Crystal & Symmetry & System & Functional & Remark & Result \\
\hline
polar orthorhombic (Pca21) ZrO2 with Ca on 6.25% of the cation sites and compensating vacancies on 3.12% of the O sites & - & stress-free, one quasi-random Zr30Ca2O62 cell, single domain, axis 1 the long one and 3 along the polarization as counted from fluorite & r2SCAN+rVV10 & not checked against measurements; the polar phase is strongly distorted & elastic constant C11 321 GPa; elastic constant C22 411 GPa; elastic constant C33 406 GPa; elastic constant C23 137 GPa; elastic constant C13 109 GPa; elastic constant C12 133 GPa \\
a-SiO2 (4.1 OH nm⁻²) with adsorbed Mo(CO)5 formed from Mo(CO)6 by release of CO & - & reaction Mo(CO)5* + H2 → Mo(CO)5(H2) (which leaves the surface), A = 1.45 nm², P = 10 Pa & transition-state theory on ωB97M-V//r2SCAN+rVV10 & not checked against measurements; one patch of a glass that a learned potential made; the slab has a lower form & Arrhenius activation energy of the reaction from the adsorbed state (250 °C) 0.42 eV; log10 of the rate constant of the reaction from the adsorbed state in s⁻¹ (250 °C) 6.6; log10 of the reverse rate constant in s⁻¹ (250 °C) 10.0; Arrhenius activation energy of desorption of the gaseous product (250 °C) 0.70 eV; log10 of the rate constant of desorption of the gaseous product in s⁻¹ (250 °C) 11.4; log10 of the reaction probability per collision (250 °C) -5.1 \\
dissociative (e,2e) reaction of gas-phase AsFCl$_{2}$ leading to neutral AsFCl and the Cl⁺ ion & - & - & r2SCAN-D4//ωB97X-D3(BJ) & not checked against measurements & thermochemical threshold energy at 0 K 16.37 eV \\
amorphous InGaZnO4 (cooled at 3 K/ps) & - & O atom (bonded to 1 In and 2 Ga; to 1 In, 2 Ga and 1 Zn without the defect; 3.81 Å from the defect) at interstitial H (charge -1; as a hydroxyl; nearest metals Ga at 2.4 Å, Ga at 2.4 Å, Zn at 2.5 Å, In at 3.1 Å and In at 3.2 Å) & DFT (r2SCAN) & not checked against measurements; a learned potential made the glass; metals trap two of the electrons, and in HSE06 such forms are almost never as stable as charge +1; includes a lasting rearrangement of the glass; without the cell's charged background, about 0.2 eV higher per unit of positive charge; with the core hole its sign may differ & initial-state O 1s binding-energy shift (relative to its element's mean in the defect-free film) 0.52 eV; initial-state O 1s binding-energy shift (relative to the same atom without the defect) 0.40 eV \\
formation of the loosely bound complex NBr$_{2}$⁻ and a free Cl atom by DEA to NClBr$_{2}$ in the gas phase & - & - & B2GP-PLYP-D3(BJ)//ωB97X-D3(BJ) & not checked against measurements & thermochemical threshold energy at 0 K -0.75 eV \\
fluorinated monoclinic HfO2(001), with 7.6 bridging F per nm² & - & surface Hf atom (bonded to 4 O and 2 F, and to Cl of the adsorbate; 1.0 Å below the adsorbate-free surface's top heavy atom) beside intact adsorbed HfCl4, coverage 0.95 per nm² & HSE06 ΔSCF on r2SCAN+rVV10 geometries & its lab check passed, but had no case like this; one of several forms of this termination; the surface is metastable, as it has a lower form; its calibration, in a metal, may not carry over; less sure for a transition metal in a compound & core-level Hf 4f7/2 binding energy (from the vacuum level of the adsorbate-free surface, calibrated to one measured line) 22.65 eV \\
pristine W(110) & - & ordered monolayer of the thiol C6H6S (R-SH → RS* + ½ H2, R = phenyl), packing density 4.72 molecules/nm², 2 per supercell & rev-vdW-DF2 & - & mean number of bonds to the surface 3 per molecule; mean bond length from the molecule's S to the surface's W 2.45 Å \\
bare Ge(100), with buckled dimers (p(2×2)) & - & Hf atom (in C6H18HfN3; bonded to 3 N, and to 2 Ge of the surface) of the adsorbed product of the step Hf(NMe2)4 → Hf(NMe2)3* + NMe2*, coverage 0.78 per nm² & HSE06 ΔSCF on r2SCAN+rVV10 geometries & not checked against measurements; the product may have lower forms; less sure, as electrons probably drifted into a level that the hole pulls down; less sure for a transition metal in a compound & core-level Hf 4f7/2 binding-energy shift (relative to Hf bonded to 4 N in gaseous Hf(NMe2)4) 0.45 eV \\
aqueous cleavage of the In-O bond of In(OH)2(H2O)-OSn(OH)3 (a cluster model of an oxide of In, Ga, Zn or Sn, such as IGZO or ITO) by HF with H3O⁺ & - & 1 M pre-complexed etchant, +3 explicit H2O, new metal-ligand bond forms first & ωB97M-V/SMD//B3LYP-D4 & this method missed its lab check; the metal has fewer neighbors than in many solids, so may react far more easily than its film; the metal may hold too few waters; ωB97M-V's barriers on metals are below measured ones; forms with a further bridge, which can be much lower, were left out & gas-phase electronic part of the Gibbs energy barrier at 25 °C 81.6 kJ/mol; continuum solvation part of the Gibbs energy barrier at 25 °C -19.5 kJ/mol; zero-point part of the Gibbs energy barrier at 25 °C -7.5 kJ/mol; thermal enthalpy part of the Gibbs energy barrier at 25 °C -2.6 kJ/mol; entropic (-TΔS) part of the Gibbs energy barrier at 25 °C 4.9 kJ/mol \\
(0001) LaF$_{3}$ & - & ligand transfer F* + SiCl4 → Cl* + SiFCl3, which hands Cl to a top La atom (originally bonded to 9 F), periodic surface cell, 1.33 nm² in area & transition-state theory on HSE06-D3(BJ)//r2SCAN+rVV10 & r2SCAN+rVV10 missed its lab check on barriers; other bonds change too & log10 of the rate of crossing the barrier in s⁻¹ (from the gas at 1 Torr, per free site, 250 °C) 4.4; log10 of the rate of crossing the barrier in s⁻¹ (from the gas at 1 Torr, per free site, 350 °C) 3.9; log10 of the rate constant of crossing the barrier in s⁻¹ (from the adsorbed state, 150 °C) 8.6; log10 of the rate constant of crossing the barrier in s⁻¹ (from the adsorbed state, 250 °C) 9.4; log10 of the rate constant of crossing the barrier in s⁻¹ (from the adsorbed state, 350 °C) 10.0 \\
the Al vacancy on Al-terminated CsCl-type NiAl(111) & - & ideal cut, lowest-energy termination & DFT (PBEsol) & not checked against measurements; this ideal face wouldn't be stable in equilibrium & effective formation energy (against the bulk, stoichiometric crystal at 300 °C) 0.53 eV \\
diamond cubic silicon & Fd$\bar{3}$m, no. 227 & Zr interstitial (Zr$_\text{i}$), charge 0, spin 1, about C3v symmetry, nucleus: Si with 4 Si at 2.34 to 2.47 Å and 1 Zr at 2.78 Å, 2.78 Å from the atom with the most spin, mean of 3 alike & DD-PBE0 on HSE06 geometries & the ground state is unsure; not fully relaxed; the isotropic part lacks core polarization & isotropic ²⁹Si hyperfine coupling a -1.27 MHz; axial ²⁹Si hyperfine coupling b (A∥ = a + 2b) -5.64 MHz \\
gas-phase reaction Sc2Cl6 → 2 ScCl3 & - & - & RPBE//PBE0-D3(BJ) & not checked against measurements & dissociation enthalpy at 298 K 145.7 kJ/mol \\
NCO⁺ + Ga(NCO)$_{2}$ + 2e⁻ fragmentation channel of gas-phase Ga(NCO)$_{3}$ under electron impact & - & - & r2SCAN-D4//ωB97X-D3(BJ) & not checked against measurements & thermochemical threshold energy at 0 K 15.75 eV \\
monoclinic P21/c HfO$_{2}$ co-doped with Y (3.12%) and Ta (3.12%) on the cation sublattice & - & zero external stress, random alloy modelled by one Hf$_{30}$YTaO$_{64}$ SQS & HSE06 on r2SCAN+rVV10 geometries & not checked against measurements & energy relative to the polar Pca21 phase -65.6 meV per formula unit \\
the gas-phase dissociative electron attachment e⁻ + SiMe2I → SiMeI + CH3⁻ & - & - & B2GP-PLYP-D3(BJ)//ωB97X-D3(BJ) & not checked against measurements & thermochemical threshold energy at 0 K 2.46 eV \\
Ca$_{3}$Zr$_{2}$O$_{7}$ (Ruddlesden-Popper) & - & stress-free, space group Cmc21 & r2SCAN+rVV10 & not checked against measurements & share of O in the valence band edge 0.95; share of Zr in the conduction band edge 0.83; share of Ca in the conduction band edge 0.10; share of O in the conduction band edge 0.07 \\
OH/NH-covered β-Si$_{3}$N$_{4}$(0001), with 6.0 OH nm⁻² and 6.0 NH nm⁻² & - & H2 adsorbed on a full inhibitor layer of bis(dimethylamino)dimethylsilane (bound by SiMe2(NMe2)2 + H* → SiC4H12N* + C2H7N; 2.0 per nm²), 1.50 nm² of surface per supercell & transition-state theory on rev-vdW-DF2//r2SCAN+rVV10 & r2SCAN+rVV10 missed its lab check on layers' densities and losses; the slab has a lower form & log10 of the rate constant of molecular desorption in s⁻¹ (150 °C) 11.4; log10 of the rate constant of molecular desorption in s⁻¹ (250 °C) 11.4; log10 of the rate constant of molecular desorption in s⁻¹ (350 °C) 11.3; log10 of the rate constant of molecular desorption in s⁻¹ (450 °C) 11.2 \\
Si-terminated IrSi(011) slab (axes b < a < c) carrying adsorbed SiH$_{3}$I & - & - & detailed balance with unit sticking on rev-vdW-DF2 & this method missed its lab check on binding energies; some starts fell apart, so it may be short-lived & log10 of the desorption rate constant in s⁻¹ (200 °C) 10.0; log10 of the desorption rate constant in s⁻¹ (300 °C) 10.9; log10 of the desorption rate constant in s⁻¹ (400 °C) 11.5 \\
initially clean wurtzite ZnO (10$\bar{1}$0) with 4.5 O per nm² replaced by Br at 2 Br per O & - & periodic surface cell, 1.34 nm² in area & r2SCAN+rVV10 & a rebuilt layer, which a real surface needn't reach & number of broken back bonds in the cell 1 \\
bare Ru(0001) & - & Cl atom (in Cl2Si; bonded to Si, and to Ru of the surface) of reacted SiH2Cl2 (split into Cl2Si (on Ru) and 2 × H (on Ru)), coverage 0.99 per nm² & r2SCAN ΔSCF on r2SCAN+rVV10 geometries & not checked against measurements; other products may be lower & core-level Cl 2p3/2 binding-energy shift (relative to Cl bonded to Si in gaseous SiH2Cl2, after adding the adsorbate-free surface's work function) -2.54 eV; initial-state part of the Cl 2p3/2 shift (relative to Cl bonded to Si in gaseous SiH2Cl2, after adding the adsorbate-free surface's work function) 0.68 eV; final-state (screening) part of the Cl 2p3/2 shift (relative to Cl bonded to Si in gaseous SiH2Cl2, after adding the adsorbate-free surface's work function) -3.22 eV \\
the gas-phase reaction SiI(CH3)3 → C2H6 + SiICH3 & - & - & r2SCAN+rVV10//PBE0-D3(BJ) & not checked against measurements & reaction enthalpy at 298 K 255.9 kJ/mol \\
gas-phase ion-pair dissociation e⁻ + CoF(NH$_{2}$) → Co(NH$_{2}$)⁺ + F⁻ + e⁻ & - & - & CCSD(T)//ωB97X-D3(BJ) & not checked against measurements & thermochemical threshold energy at 0 K 9.48 eV \\
gas-phase reaction HfCpCl3 + Si(O)(OSiH3)2 → Hf(OSiCl(OSiH3)2)CpCl2 & - & second reactant: a molecular model of a silanone, which is an Si=O; surface modeled: silica & ωB97X-D3(BJ) & - & reaction entropy at 298 K and 1 bar -197.1 J/(mol K); zero-point contribution to the reaction enthalpy 5.7 kJ/mol \\
gas-phase reaction WCl5(py) → WCl5 + pyridine & - & py: pyridine & PBE0-D3(BJ) & - & W-N distance to the leaving ligand in the reactant 2.268 Å; total Wiberg-Mayer bond order to the leaving ligand 0.38; relaxed force constant of the bond that breaks 125 N/m; Bader charge on the leaving ligand in the reactant 0.14 e; electronic dissociation energy to unrelaxed fragments 184 kJ/mol \\
GaF$_{3}$(01$\bar{1}$2) surface at a six-coordinate site & - & reaction Ga* + F* + Hhfac(g) → Ga(hfac)* + HF(g) at a top Ga atom (originally bonded to 6 F), periodic surface cell, 2.01 nm² in area & HSE06-D3(BJ)//r2SCAN+rVV10 & not checked against measurements & reaction energy of the ligand's uptake -0.71 eV \\
Zn–Zn pair (neutral atoms, isolated) & - & state: lowest found, energy reference: free atoms & scalar-relativistic ωB97M-V & not checked against measurements & interaction energy (0.6 Å apart) 775.1 eV; interaction energy (0.7 Å apart) 456.4 eV; interaction energy (0.8 Å apart) 272.6 eV; interaction energy (0.9 Å apart) 167.9 eV; interaction energy (1 Å apart) 103.2 eV; interaction energy (1.1 Å apart) 63.83 eV \\
the reaction CH3O* → CH3* + O* on Cu(111) & - & - & rev-vdW-DF2 & not checked against measurements & reaction energy (each species adsorbed separately) 0.60 eV \\
single gas-phase pair of neutral La and Lu atoms & - & state: lowest found, energy reference: free atoms & scalar-relativistic PBE0 & not checked against measurements & interaction energy (1.5 Å apart) 35.40 eV; interaction energy (1.6 Å apart) 23.36 eV; interaction energy (1.8 Å apart) 9.858 eV; interaction energy (2 Å apart) 3.260 eV; interaction energy (2.2 Å apart) 0.266 eV; interaction energy (2.4 Å apart) -0.953 eV \\
the reaction CH3CCH3* → CH3CCH2* + H* on Si-terminated C49-TiSi2(021) (axes a < c < b) & - & - & harmonic transition-state theory on RPBE//rev-vdW-DF2 & - & log10 of the forward rate constant in s⁻¹ (200 °C) 7.8; log10 of the forward rate constant in s⁻¹ (300 °C) 8.7; log10 of the forward rate constant in s⁻¹ (400 °C) 9.3; log10 of the backward rate constant in s⁻¹ (300 °C, per site at unit coverages) 6.2 \\
C$_{2}$H$_{5}$* + O* -> C$_{2}$H$_{4}$* + OH* on Co (0001) & - & - & RPBE//rev-vdW-DF2 & - & activation barrier from the separately adsorbed reactants 1.04 eV \\
amorphous Ga$_{2}$O$_{3}$ & - & Ga atom (neighbours O at 1.87, 1.87, 1.93, 1.96 and 2.09 Å; nearest metal Ga at 2.96 Å; 4.58 Å from the defect) at an O vacancy holding one H (charge 0; as H on metal; the missing O was bonded to 3 Ga; nearest metals Ga at 1.8 Å, Ga at 2.0 Å, Ga at 2.2 Å, Ga at 3.2 Å and Ga at 3.3 Å) & DFT (r2SCAN) & not checked against measurements; a learned potential made the glass; this method's Ga and In couplings were 30 to 70% too small in two measured radicals; the isotropic part lacks core polarization; this form is never the stable one in HSE06 & isotropic ⁶⁹Ga hyperfine coupling 41.5 MHz; principal ⁶⁹Ga hyperfine value (smallest in size) 40.5 MHz; principal ⁶⁹Ga hyperfine value (middle in size) 41.5 MHz; principal ⁶⁹Ga hyperfine value (largest in size) 42.5 MHz \\